Simulation summary

[r2SCAN+rVV10] cubic carbon(110) covered by lithium zinc nitride (110): closest atomic contact across the interface = 1.36 Å
[r2SCAN+rVV10] SrBiO3(010) covered by zirconium carbide (100): closest atomic contact across the interface = 1.38 Å, interface dipole (ID) = -1.02 eV
[r2SCAN+rVV10] P213 PtAl(100) on Pnma Mg2SiO4(010): closest atomic contact across the interface = 1.78 Å, interface dipole (ID) = 1.00 eV
[r2SCAN+rVV10] silver pertechnetate (001) covered by antimony(0001): closest atomic contact across the interface = 2.82 Å, interface dipole (ID) = -1.31 eV
[r2SCAN+rVV10] aluminum antimonide (110) covered by nickel antimonide (10-10): closest atomic contact across the interface = 2.53 Å, interface dipole (ID) = 0.25 eV
[r2SCAN+rVV10] GST(0001) covered by rhodium(111): closest atomic contact across the interface = 2.50 Å, interface dipole (ID) = 0.70 eV
[r2SCAN+rVV10] Sm2O2Se(01-11) covered by Ag3Sn(001): closest atomic contact across the interface = 2.31 Å, interface dipole (ID) = 0.52 eV
[r2SCAN+rVV10] zinc gallium selenide (100) covered by thorium monotelluride (100): closest atomic contact across the interface = 2.93 Å, interface dipole (ID) = -1.14 eV
[r2SCAN+rVV10] P4/mmm MnAl(201) on P63/mmc BN(0001): closest atomic contact across the interface = 2.91 Å, interface dipole (ID) = 0.91 eV
[r2SCAN+rVV10] gallium phosphide (110) covered by cobalt disilicide (110): closest atomic contact across the interface = 2.27 Å, interface dipole (ID) = 0.28 eV
[r2SCAN+rVV10] potassium azide (112) covered by scandium trialuminide (100): closest atomic contact across the interface = 2.27 Å, interface dipole (ID) = 2.16 eV
[r2SCAN+rVV10] P63/mmc AuSn(0001) on Fm-3m Mg2Ge(111): closest atomic contact across the interface = 2.49 Å, interface dipole (ID) = 1.46 eV
[r2SCAN+rVV10] cubic cadmium selenide (100) covered by holmium arsenide (100): closest atomic contact across the interface = 2.65 Å, interface dipole (ID) = -0.44 eV
[r2SCAN+rVV10] disilicon dinitride oxide (110) covered by BaAg5(11-21): closest atomic contact across the interface = 2.18 Å, interface dipole (ID) = -1.93 eV
[r2SCAN+rVV10] beryllium oxide (10-10) covered by tetragonal yttrium disilicide (001): closest atomic contact across the interface = 2.06 Å, interface dipole (ID) = 0.86 eV
[r2SCAN+rVV10] Fm-3m Ir(110) on Pnma LaCrO3(001): closest atomic contact across the interface = 1.95 Å, interface dipole (ID) = 0.74 eV